| Crystal | Symmetry | Case | Theory | Remark | Result |
|---|---|---|---|---|---|
| monoclinic PbGe5P6 | Cm | - | rMS-RPBEl | - | mean density of states in a window of roughly ±0.4 eV centred on EF 0.078 states/eV per atom |
| tetragonal rubidium cadmium fluoride (Rb2CdF4) | I4/mmm | ε_biax = +0.8% in the (001) plane | HSE06+BSE | - | binding energy Eb of the lowest-energy direct exciton 1.559 eV; E_opt (first bright exciton) 5.420 eV; refractive index at 589 nm including excitonic effects 1.554 |
| orthorhombic tungsten vanadium tantalum carbide (WV2TaC4) | Pmm2 | - | SOGGA | - | formation energy per atom -0.4 eV atom⁻¹ |
| monoclinic Ag4TeSe | P21 | - | DFT-PBEsol | - | computed band-gap energy 0.0 eV |
| BaMgOPo | P63mc | - | DFT (LDA) | - | average volume per atom 27 A^3/atom |
| tetragonal Ag-Ni-Cu compound Ag2NiCu | P4/mmm | - | DFT-PBEsol | - | min. optical phonon freq. at Γ (imag. as negative) 103.6 cm⁻¹ |
| rhombohedral KInC2O6 | R-3 | - | DFT (r2SCAN) | - | average volume per atom 13 A^3/atom |
| monoclinic cesium chloride (CsCl2) | C2/m | - | r2SCAN+D3(BJ)-ATM+SOC | - | average volume per atom 38 A^3/atom |
| Hf3RuIn2 | P4/mmm | - | PET-OMAD-S (machine-learned potential) | - | polycrystalline shear modulus in the Voigt-Reuss-Hill approximation 42.10 GPa; polycrystalline Young's modulus (Hill) 112.2 GPa; elastic stiffness c11 193.6 GPa; elastic stiffness c12 58.22 GPa; elastic stiffness c13 89.19 GPa; elastic stiffness c33 148.4 GPa |
| monoclinic Cd2MgHg2ZnS6 | Cm | ε_biax = -1% in the (001) plane | DD-RSH-CAM | - | computed minimum direct band gap 2.309 eV |
| rhombohedral calcium zirconium nitride (CaZrN2) | R-3m | under 4.5 GPa | DFT (r2SCAN) | - | volume change -2.415 % |
| HfZr3S3Se5 | P3m1 | - | HSE06+D3(BJ) | - | average volume per atom 23 A^3/atom |
| tetragonal calcium gold zinc silicide (CaAuZn2Si) | I4mm | -2.4% uniaxial deformation along [100] | HISS | without LO-TO splitting | highest-frequency Γ mode without LO–TO splitting 340 cm⁻¹ |
| Sc3AlN4 | Cmmm | -1.5% biaxial strain in the (001) plane | DFT (r2SCAN) | - | longest Sc bond length in the first coordination shell 2.248 Å; (001) out-of-plane strain 0.736 % |
| rhombohedral yttrium gallium aluminum nitride (Y2Ga2AlN5) | R-3m | - | DFT (r2SCAN) | - | min. optical phonon freq. at Γ (imag. as negative) -142.0 cm⁻¹ |
| tetragonal cesium carbide (CsC2) | I4/mmm | - | PET-MAD-S 1.6 (machine-learned potential) | - | average volume per atom 30 A^3/atom |